Computed values

ordered Zr0.5Ti0.5Fe2Zn20 (F-43m) by SCAN (remark: doubtful: it includes the strain energy of another functional's geometry) → energy of mixing ΔE_mix (reference states: ZrFe2Zn20 and TiFe2Zn20, both in space group Fd-3m) -0.009 meV/atom